DFT results

RPBE//rev-vdW-DF2 run on the reaction Rh(EtCp)(cod)* → Rh(cyclo[CH2CH2CHCHCH2CHCHCH])(EtCp)* + H* on Rh(211) precovered with 7.9 NH per nm², 1.78 nm² cell, cod: 1,5-cyclooctadiene (remark: any barrier to entering the layer is left out) finished: E_TS relative to the gas-phase reactant = 2.06 eV
r2SCAN+rVV10//rev-vdW-DF2 run on the reaction RuCl2(CO)3* → RuCl2(CO)2* + CO* on Ru(0001) precovered with 3.9 Cl per nm², 1.02 nm² cell (remark: the same calculation in rev-vdW-DF2 missed its lab check on clean surfaces' barriers; the saddle has no imaginary mode on a rigid slab; the layer rearranges into a higher form than its reference, and a lower one may exist; any barrier to entering the layer is left out) finished: E_TS relative to the gas-phase reactant = -4.43 eV
RPBE//rev-vdW-DF2 run on the reaction MoOCl4* → MoOCl3* + Cl* on Mo(321) precovered with 7.2 Cl per nm², 1.11 nm² cell (remark: the saddle has no imaginary mode on a rigid slab; the layer rearranges into a higher form than its reference, and a lower one may exist; any barrier to entering the layer is left out) finished: E_TS relative to the gas-phase reactant = 0.70 eV
r2SCAN+rVV10//rev-vdW-DF2 run on surface reaction H₂O_ads → OH_ads + H_ads on Ir(111) with 2.9 × 10¹⁴ cm⁻² of preadsorbed PF₃, cell cross-section 1.03 nm^2 (remark: the same calculation in rev-vdW-DF2 missed its lab check on clean surfaces' barriers; any barrier to entering the layer is left out) finished: E_TS relative to the gas-phase reactant = 0.16 eV